First-principles data

crystal; system; theory; Bader charge of the reacting Mo atom at the transition state [e]; Bader charge of the reacting C atom at the transition state [e]; Bader charge of the reacting H atom at the transition state [e]
(110) face of molybdenum with a half monolayer of atomic oxygen adsorbed in threefold hollow positions (2×1 periodicity); "reaction Ru(EtCp)2 → C14H17Ru* + H* (by C-H scission, on the surface's metal atoms; Ru(EtCp)2 = bis(ethylcyclopentadienyl)ruthenium) at a full inhibitor layer of (dimethylamino)trimethylsilane (bound by SiMe3(NMe2) → SiC3H9* + C2H6N*; 1.1 per nm²), less one molecule per cell,, supercell area of 1.82 nm²"; r2SCAN+rVV10; 0.61; -0.41; -0.09